Sc-rich planar antiphase boundary with habit plane (2 1 0) and shift vector 1/2[1 1̄ 1] in ScAl with the CsCl structure by RPBE (remark: not checked against measurements) → APB energy, Al-rich limit (μ_Al of elemental Al) 0.724 J/m²
the a fault with a vector of about [0.63 -0.63 0.5], which began as the antiphase boundary on (1 1 0) with displacement vector 1/2[1 -1 1] in CsCl-type RuAl by RPBE (remark: not checked against measurements; it slid to another displacement vector as it relaxed) → APB energy 0.559 J/m²
antiphase boundary on (0 1 1) with displacement vector 1/2[1 0 0] in fluorite CoSi2 by PBEsol (remark: not checked against measurements) → APB energy 0.313 J/m²
antiphase boundary in CsCl-type NiAl (plane (3 1 0), displacement 1/2[1 1̄ 1]) by PBEsol (remark: not checked against measurements) → APB energy 1.177 J/m²
the antiphase boundary on (1 1 0) with displacement vector 1/2[1 -1 0] in L12 Al3Lu by RPBE (remark: not checked against measurements) → APB energy 0.546 J/m²
planar defect with a translation vector near [0.34 -0.32 0.29] derived from the (1 2 1) anti-phase boundary of shift 1/2[1 1̄ 1] in IrAl with the CsCl structure by PBEsol (remark: not checked against measurements; it slid to another displacement vector as it relaxed) → APB energy 1.045 J/m²
Mo-rich antiphase boundary on (0 0 1) with displacement vector 1/3[0 0 -1] in C11b MoSi2 by r2SCAN (remark: not checked against measurements) → APB energy, Si-rich limit (μ_Si of elemental Si) 2.133 J/m²
Si-rich antiphase boundary on (1 1 1) with displacement vector 1/2[1 0 0] in fluorite NiSi2 by RPBE (remark: not checked against measurements) → APB energy, Si-rich limit (μ_Si of elemental Si) 0.815 J/m²
Si-rich antiphase boundary on (0 0 1) with displacement vector 1/3[0 0 -1] in C11b WSi2 by RPBE (remark: not checked against measurements) → APB energy, Si-rich limit (μ_Si of elemental Si) 2.276 J/m²
antiphase boundary on (0 0 1) with displacement vector 1/2[1 0 0] in fluorite AuAl2 by PBEsol (remark: not checked against measurements) → APB energy 0.641 J/m²
Sc-rich antiphase boundary on (1 0 1) with displacement vector 1/2[1 -1 0] in L12 Al3Sc by r2SCAN (remark: not checked against measurements) → APB energy, Al-rich limit (μ_Al of elemental Al) 0.901 J/m²
planar defect with a translation vector near [0.7 -0.7 0.5] derived from the (1 1 0) anti-phase boundary of shift 1/2[1 1̄ 1] in RhAl with the CsCl structure by r2SCAN (remark: not checked against measurements; it slid to another displacement vector as it relaxed) → APB energy 0.751 J/m²
the a fault with a vector of about [0.65 -0.65 0.5], which began as the antiphase boundary on (1 1 0) with displacement vector 1/2[1 -1 1] in CsCl-type OsAl by PBEsol (remark: not checked against measurements; it slid to another displacement vector as it relaxed) → APB energy 0.306 J/m²
antiphase boundary on (0 1 1) with displacement vector 1/2[1 0 0] in fluorite PtAl2 by RPBE (remark: not checked against measurements) → APB energy 0.449 J/m²